PET-OMat-S (machine-learned potential) run on β-Co2As2O7 (remark: doubtful: the cell is unstable against strain in DFT) finished: polycrystalline shear modulus in the Voigt-Reuss-Hill approximation = 41.17 GPa, Young's modulus E in the Hill approximation = 109.9 GPa, Poisson's ratio νH in the Hill approximation = 0.335, aggregate compressional wave velocity VP = 5.966 km s⁻¹, aggregate shear-wave velocity VS = 2.975 km s⁻¹, Debye characteristic temperature from elastic data = 430.3 K
r²SCAN-L run on ZrTi2VN4 (F222, No. 22), neutral H at an interstitial site (H_i), 32-site supercell finished: electronic density of states near the Fermi level (within about 0.4 eV) = 0.412 states/eV per atom, spin polarization ratio near the Fermi energy = 3.93 %, total spin moment ms of the cell = 0.364 μ_B, largest single-site spin moment (m_max) = 1.633 μ_B